Computed values

| crystal | symmetry | case | method | remark | result |
|---|---|---|---|---|---|
| β-Si3N4 | P63/m | B on Si's site next to interstitial H, net spin 1 μB at charge -1 and 0 μB at charge -2, in a metastable form at charge -2 | HISS | one charge is never the lowest (negative U); it has rearranged away from the named sites; the pair isn't bound at some charges; one vibration describes it poorly; such barriers missed their lab check, and real ones can be far lower | electron capture barrier Eb (classical, CCD, initial charge state q = -1) 0.75 eV; Marcus barrier height for electron trapping at the defect with charge -1 0.06 eV; activation barrier for capture of a hole at charge -2, Marcus model 0.38 eV |
| wurtzite GaN | P63mc | interstitial H, net spin 1 μB at charge 0 and 0 μB at charge -1 | DD-r2SCAN | one charge is never the lowest (negative U); such barriers missed their lab check, and real ones can be far lower | electron capture barrier Eb (classical, CCD, initial charge state q = 0) 0.02 eV; Marcus barrier height for electron trapping at the defect with charge 0 0.04 eV; classical hole-capture energy barrier from the crossing of the configuration-coordinate curves, initial charge -1 0.92 eV; activation barrier for capture of a hole at charge -1, Marcus model 0.36 eV |
| monoclinic hafnium oxide | #14 | Ru interstitial defect, N↑ − N↓ equivalent to 0 μB at q = 0 and 1 μB at q = -1, higher-lying local minimum at q = -1 | HSE | one charge is never the lowest (negative U); from an extrapolated curve; such barriers missed their lab check, and real ones can be far lower | electron capture barrier Eb (classical, CCD, initial charge state q = 0) 0.03 eV; Marcus barrier height for electron trapping at the defect with charge 0 0.04 eV |
| zinc-blende gallium phosphide | #216 | Au substituting for Ga, overall spin moment 2 μB when the defect charge is 0, 1 μB when it is -1 | r²SCAN | the spin is unsure; from an extrapolated curve; such barriers missed their lab check, and real ones can be far lower | classical hole-capture energy barrier from the crossing of the configuration-coordinate curves, initial charge -1 0.25 eV |